First-principles data

## KNaCuS2 (#36)
HSE06 results
density of electronic states g(E) within roughly 0.4 eV on either side of the Fermi level: 0.345 states/eV per atom